Computed values

PBEsol ΔSCF on r2SCAN+rVV10 geometries run on hydroxylated (-111) surface of monoclinic HfO2 (2.3 terminal OH/nm², 2.3 bridging OH/nm², 2.3 H2O/nm²), surface Hf atom (bonded to 7 O; 2.0 Å below the adsorbate-free surface's top heavy atom) beside reacted HCl (split into Cl (on Hf) and H (on O)), surface concentration Γ = 0.76 nm⁻² (remark: its lab check passed, but had no case like this; its calibration, in a metal, may not carry over; other products may be lower; less sure for a transition metal in a compound) finished: BE(Hf 4f7/2) relative to E_vac of the surface prior to adsorption (single-line experimental calibration) = 20.74 eV